r2SCAN+U predicts that Cr2P4O13 (P21/c, monoclinic) (absolute temperature 600 K) has a cutoff frequency for 50% of the phonon heat transport of 64 1/cm and a cutoff frequency for 90% of the phonon heat transport of 309 1/cm.
r2SCAN+rVV10 gives AuPS2 (Pm, monoclinic) (absolute temperature 600 K) a cutoff frequency for 50% of the phonon heat transport of 93 1/cm and a cutoff frequency for 90% of the phonon heat transport of 221 1/cm.
DFT-r2SCAN gives LaY2TaO7 (Cmcm, orthorhombic) (absolute temperature 600 K) a cutoff frequency for 50% of the phonon heat transport of 65 1/cm and a cutoff frequency for 90% of the phonon heat transport of 300 1/cm.
r2SCAN+U predicts that Cu2NiGeO4 (P2/m, monoclinic) (absolute temperature 600 K) has a cutoff frequency for 50% of the phonon heat transport of 59 1/cm and a cutoff frequency for 90% of the phonon heat transport of 238 1/cm.
r2SCAN+U predicts that NiSeO4·H2O (C2/c, monoclinic) (absolute temperature 300 K) has a cutoff frequency for 50% of the phonon heat transport of 59 1/cm and a cutoff frequency for 90% of the phonon heat transport of 154 1/cm.
DFT-r2SCAN predicts that Y6UO12 (R-3, rhombohedral) (absolute temperature 300 K) has a cutoff frequency for 50% of the phonon heat transport of 60 1/cm and a cutoff frequency for 90% of the phonon heat transport of 173 1/cm.
DFT-r2SCAN gives Cu3VSe2S2 (Cmm2) (at 300 K) a cutoff frequency for 50% of the phonon heat transport of 43 1/cm and a cutoff frequency for 90% of the phonon heat transport of 72 1/cm.
DFT-r2SCAN predicts that La6MgGe2S14 (P3, trigonal) (absolute temperature 600 K) has a cutoff frequency for 50% of the phonon heat transport of 36 1/cm and a cutoff frequency for 90% of the phonon heat transport of 74 1/cm.
r2SCAN+rVV10 gives Al2Se2S (Imm2) (at 300 K) a cutoff frequency for 50% of the phonon heat transport of 60 1/cm and a cutoff frequency for 90% of the phonon heat transport of 119 1/cm.
DFT-r2SCAN gives KNaSmTaO5 (P4/nmm, tetragonal) (absolute temperature 300 K) a cutoff frequency for 50% of the phonon heat transport of 46 1/cm and a cutoff frequency for 90% of the phonon heat transport of 256 1/cm.
DFT-r2SCAN gives ZnGa2SiAs4 (I-42m) (at 600 K) a cutoff frequency for 50% of the phonon heat transport of 51 1/cm and a cutoff frequency for 90% of the phonon heat transport of 110 1/cm.
r2SCAN+rVV10 gives Y2MnSe4 (Fd-3m, cubic) (absolute temperature 600 K) a cutoff frequency for 50% of the phonon heat transport of 30 1/cm and a cutoff frequency for 90% of the phonon heat transport of 94 1/cm.